formula & space group & system & functional & result \\
\hline
Ta$_2$CS & P6$_3$/mmc, No. 194 & - & r2SCAN+rVV10 & crystal density 12.46 g/cm^3; cohesive energy per atom 7.71 eV/atom; total DOS at the Fermi energy 0.372 per eV per atom \\
Cs-Pt-Sn compound Cs$_2$PtSn & Cmcm, No. 63 & - & r2SCAN meta-GGA & crystal density 5.41 g/cm^3; decomposition energy ΔE$_d$ (compound minus competing phases) 123 meV per atom; cohesive energy per atom 2.82 eV/atom; total DOS at the Fermi energy 0.69 per eV per atom \\
nickel cobalt fluoride (NiCoF$_5$) & C2, No. 5 & - & r2SCAN+U & crystal density 4.47 g/cm^3; decomposition energy ΔE$_d$ (compound minus competing phases) 39 meV per atom \\
CaCdZn & Imm2 & - & r2SCAN meta-GGA & crystal density 5.16 g/cm^3; total DOS at the Fermi energy 0.50 per eV per atom \\
lithium manganese oxide (Li$_2$MnO$_2$) & I4/mmm, No. 139 & - & r2SCAN meta-GGA & crystal density 3.91 g/cm^3; decomposition energy ΔE$_d$ (compound minus competing phases) 350 meV per atom; cohesive energy per atom 4.03 eV/atom \\
calcium rhenium manganese boride (CaReMnB$_6$) & Imm2, No. 44 & non-spin-polarized & DFT (PBE) & crystal density 6.67 g/cm^3; cohesive energy per atom 6.06 eV/atom; total DOS at the Fermi energy 0.45 per eV per atom \\
cesium calcium magnesium chloride (Cs$_2$CaMgCl$_6$) & Fm$\bar{3}$m, No. 225 & - & r2SCAN+rVV10 & crystal density 3.22 g/cm^3; decomposition energy ΔE$_d$ (compound minus competing phases) -2 meV per atom; cohesive energy per atom 3.87 eV/atom \\
silver zirconium fluoride (Ag$_3$ZrF$_{10}$) & P$\bar{3}$m1, No. 164 & - & r2SCAN meta-GGA & crystal density 4.85 g/cm^3; decomposition energy ΔE$_d$ (compound minus competing phases) 160 meV per atom; cohesive energy per atom 3.79 eV/atom \\